Simulation summary

Q: What does DFT (r2SCAN) give for Sr2CdTeO6 (No. 225)?
A: The enthalpy of formation is -2.16 eV per atom.